Calculated properties

At the HSE06 (relaxed in HSE06) level, H interstitial in an amorphous In-Al mixed oxide (In:Al = 2:1 by moles of metal) (mean over sites) (remark: a learned potential made the glass; not checked against measurements; some of its traps are shallow in r2SCAN, and may ionise in a larger cell) shows a formation energy difference ΔEf (OH adjacent to two trapped electrons − hydride, q = -1) of -0.53 eV.
According to r²SCAN, an interstitial H atom in amorphous InGaSnZnO of composition In:Ga:Sn:Zn = 2:1:1:2 (mean over sites) (remark: a learned potential made the glass; not checked against measurements; some of its traps are shallow in r2SCAN, and may ionise in a larger cell) has a formation energy difference ΔEf (OH adjacent to two trapped electrons − hydride, q = -1) of -0.49 eV.
At the HSE06 (relaxed in HSE06) level, hydrogen interstitial defect in amorphous In-Si-Zn oxide of metal composition In:Si:Zn = 3:1:2 (mean over sites) (remark: a learned potential made the glass; not checked against measurements; some of its traps are shallow in r2SCAN, and may ionise in a larger cell) shows a formation energy difference ΔEf (OH adjacent to two trapped electrons − hydride, q = -1) of -0.50 eV.